Simulation summary

Compound  Space group  Method  Remark  Result  experiment
AgCoCrF6  #163  r2SCAN+U  -  convex hull distance ΔE_hull 29 meV per atom; D_calc 4.46 g/cc  -
AgBr6K2Mn  #14  r2SCAN+U+rVV10  -  average volume per atom 28.6 Å3/atom  -
ScZrSb  I4/mmm  r2SCAN meta-GGA  metallic, and in good metals electrons carry most of the heat  bulk modulus divided by modulus of rigidity 2.09; longitudinal sound velocity 4.76 km s⁻¹; S-wave velocity V_S 2.57 km s⁻¹; v_m 2.87 km s⁻¹; θ_D 300 K; lower limit of lattice thermal conductivity 0.68 W/m·K  -
RbSnSeS2  P-1  r2SCAN+rVV10  -  m*_h (2° off [111]) 0.74 m_e; m*_h (14° off [1−11]) 4.0 m_e; hole effective mass at 19 degrees from the crystallographic a direction 5.5 m_e  -
Cs3Gd(PO4)2  P21  r2SCAN meta-GGA  -  average Bader volume of Cs 35.5 Å3; average Bader volume of Gd 15.1 Å3; average Bader volume of P 2.8 Å3; average Bader volume of O 17.5 Å3  -
Ni3Sb2Te2  C2/m  r2SCAN meta-GGA  -  bare Drude plasma energy 4.57 eV; smallest principal Drude plasma energy ħω_p 3.20 eV; lowest bulk plasmon energy 17.63 eV; localised surface plasmon Q factor (−ε_1/ε_2) for 633 nm light 0.50; fraction of incident sunlight absorbed by an opaque specimen 35 %; daylight transmittance of a 10 nm film 26 %  -
AgNa3Pu2Se6  #12  r2SCAN+rVV10 shifted to the HSE06 gap  -  long-wavelength refractive index 3.08; electronic dielectric constant 9.51; index of refraction n for 589 nm light 2.30; zero-frequency electronic birefringence Δn(0) 0.850; optical anisotropy Δn (589 nm) 0.409; direct-transition absorption onset at α = 1 × 10⁴ cm⁻¹ 1.00 eV  -
CaSeO3 (calcium selenite)  #62  r2SCAN shifted to the HSE06 gap  -  index of refraction for a-polarized light (589 nm) 1.75; index of refraction along b at a wavelength of 589 nm 1.90; c-axis refractive index at 589 nm 1.90  -
Mg4Pd5Ga  P4/mmm  r2SCAN meta-GGA  -  main component V_zz of the EFG tensor at Ga -1.52 ×10²¹ V/m²; asymmetry parameter η of the Ga EFG tensor 0.00; Ga NQCC (absolute value) 6.30 MHz; highest ν_NQR(Ga) 3.15 MHz  -
RbHSeO4  P1  r2SCAN meta-GGA  -  convex hull distance ΔE_hull 0.0 meV per atom; cohesive energy E_c 3.62 eV per atom; D_calc 3.39 g/cc  density = 3.38 g/cm³ (III, triclinic, 298 K, X-ray)
Y5ZrZn4  P4/mmm  r2SCAN meta-GGA  -  magnetic moment per atom 0.00 Bohr magnetons per atom  -
LuRbS4Si  #62  HSE06 hybrid DFT  -  calculated minimum direct band gap 3.78 eV; calculated E_g (with SOC) 3.66 eV  -